Computed values

Mo₂W₃Ta₃ (Immm, No. 71) by HISS -> calculated energy gap 0.00 eV
CoIrV₂ (R3̄m, No. 166) by MACE-MPA-0 (machine-learned potential) (remark: not the ground state) -> ΔEf -0.20 eV/atom
Co3Ni2 (P4/mmm) by LDA (VWN) -> density of states N(E) averaged over approximately EF ± 0.2 eV 1.180 states/eV per atom, spin polarisation in the vicinity of the Fermi level -73.00 %, largest atomic spin magnetic moment 1.697 Bohr magnetons
Sr2CaGa2As4 (C2/m), on the lattice of Sr2CaIn2As4 by DFT-HSE06 -> calculated minimum vertical band gap 0.415 eV
GaZnSbS (R3m, No. 160) by CAM-B3LYP -> atomic volume 24.6 Å3/atom
ordered MoS₁.₅Te₀.₅, atomically thin sheet by GW (G₀W₀@r2SCAN) -> calculated energy gap 2.20 eV
Al₅Ag₆Ta (Cmmm, No. 65) by SCAN+rVV10 -> density of states N(E) averaged over approximately EF ± 0.4 eV 0.361 states/eV per atom
Ni₂PdPtCr₂ (P4/mmm, No. 123) by PET-OMat-S (machine-learned potential) (remark: not the ground state) -> elastic stiffness constant C44 130.3 GPa, ν (Hill average) 0.281, isotropic aggregate VP 5.307 km/s, polycrystalline shear wave velocity 2.928 km/s, Debye temperature from elastic wave velocities 417.2 K